Formula & Symmetry & System & Theory & Volume [Å³ per atom] \\
\hline
Sr₂Ag & Pnnm & at 1 GPa & PBEsol & 39.5 \\